Calculated properties

Task: estimate the HISS result for a germanium dangling bond back-bonded to three germanium atoms near the interface of GeO2 with Ge(001) (0.9 Å into the Ge from interface 1, total charge 0, reaction: among the atoms of Ge• + NH3, a step that breaks Ge-Ge and N-H and forms Ge-H and Ge-N) (remark: one path at one site in one model; a more direct path may be much lower; an end point may not be fully relaxed; may include a change elsewhere in the stack; more than one step, with one saddle converged; not checked against measurements).
Answer: ΔETS vs. DB⁰ + NH3(g) 2.04 eV

Q: What does RPBE give for an unsaturated bond on a Si atom bonded to three O atoms, close to the interface of SiO2 on Si(110) (4.3 Å into the amorphous SiO2 from interface 2, total charge 0, reaction: Si• + NH3 → Si-NH2 + H) (remark: one path at one site in one model; the bonds that change differ from those named; not checked against measurements)?
A: The ΔETS vs. DB⁰ + NH3(g) is 0.95 eV and the final-state energy relative to the isolated neutral dangling bond and gas-phase NH3 is 0.80 eV.

Task: estimate the HSE06 result for a Ge dangling bond (backed by two Si and one Ge) near the interface of SiO2 on relaxed Si0.5Ge0.5(001) (0.5 Å into the Si0.5Ge0.5 from interface 2, total charge 0, reaction: Ge• + NH3 → Ge-NH2 + H) (remark: one path at one site in one model; the bonds that change differ from those named; the released atom ends up bonded, not free; not checked against measurements).
Answer: ΔETS vs. DB⁰ + NH3(g) 1.19 eV and final-state energy relative to the isolated neutral dangling bond and gas-phase NH3 0.75 eV

Q: What does HSE06 give for a Si dangling bond (backed by three Si, a centre of the Pb family) near the interface of SiO2/Si0.75Ge0.25(110) strained to Si (0.9 Å into the Si0.75Ge0.25 from interface 1, total charge 0, reaction: Si• + NH3 → Si-NH2 + H) (remark: one path at one site in one model; the bonds that change differ from those named; the released atom ends up bonded, not free; not checked against measurements)?
A: The ΔETS vs. DB⁰ + NH3(g) is 1.01 eV.

Q: What does HSE06 give for a Si dangling bond (backed by one Ge, one O and one Si) near the interface of HfO2/SiO2 on Si0.5Ge0.5(001) strained to Si (0.7 Å into the Si0.5Ge0.5 from interface 1, the upper (001) face of Si0.5Ge0.5 against SiO2, total charge 0, reaction: Si• + NH3 → Si-NH2 + H) (remark: one path at one site in one model; the released atom ends up bonded, not free; more than one step, with one saddle converged; not checked against measurements)?
A: The ΔETS vs. DB⁰ + NH3(g) is 1.19 eV.